DFT results

1. chalcopyrite AgGaSe2: SOGGA calculated VBM–CBM gap 0.28 eV [experiment: band gap 1.83 eV]
2. Hg2MoO8W in C2: r2SCAN+D3(BJ) average electronic part of the relative permittivity 4.912, isotropically averaged refractive index n(λ → ∞) 2.216
3. AlInS6Zn3 in R3m: rVV10 shear modulus (VRH average) 21.11 GPa, polycrystalline Young's modulus (Hill) 56.70 GPa, C11 97.05 GPa, C12 48.31 GPa, C13 35.31 GPa, C33 110.1 GPa
4. Al4InSb5 in R3m: r²SCAN mass density 4.520 g cm⁻³, ⟨d_NN⟩ 2.685 angstrom, lattice parameter a 4.420 angstrom, c 54.18 angstrom, mean distance d_avg of the 4 nearest atoms from the Sb site 2.708 angstrom
5. MgPb3Se2Te2 in R3m, +1% biaxial strain in the (10-10) plane: GGA-PBEsol average volume per atom 29.2 Å3/atom
6. Au2CaSrZn2 in P-3m1: HSE E_f -0.55 eV atom⁻¹
7. CdIn2O6Zn2 in R3m, at 10 GPa: MACE-MPA-0 (machine-learned potential) lowest zone-center optical phonon frequency (negative if imaginary) 38.24 cm⁻¹
8. Pb5SnS2Te4 in Pm, -1.2% biaxial strain in the (100) plane: GGA-PBEsol (remark: without LO-TO splitting) highest-frequency Γ mode without LO–TO splitting 181 cm⁻¹
9. BaSiO3 in R-3m, -3% uniaxial strain along [1-100]: M05-2X calculated VBM–CBM gap 9.34 eV
10. F8LaSrY in C2: PET-MAD-S 1.6+D3(BJ) (machine-learned potential) highest zone-center phonon frequency of the computed cell 441.5 cm⁻¹
11. AgCuSi2Sr in I-4m2: r²SCAN average volume per atom 18.8 Å3/atom
12. FMnSe in P3m1: rVV10 density of states N(E) averaged over approximately E_F ± 0.2 eV 0.375 states/eV per atom, average v_F 2.817 10⁵ m/s, spin polarization near the Fermi level 99.74 %, largest single-site spin moment (m_max) 3.787 μ_B
13. HgSSe2TeZn3 in Pm: Stillinger-Weber (force field) transverse wave speed c_T in a polycrystalline solid 2.219 km s⁻¹, Debye temperature from elastic wave velocities 254.1 K
14. HISTi in R3m: HSE06+D3 average volume per atom 17.1 Å3/atom
15. Ga3NPSb in P3m1, +1.5% shear strain between [0001] and [11-20]: PET-OMat-S (machine-learned potential) energy relative to the unstrained structure 0.401 meV per atom, shearing stress 0.413 GPa
16. Al2Ni5 in R-3m: LDA density of states N(E) averaged over approximately E_F ± 0.2 eV 0.596 states/eV per atom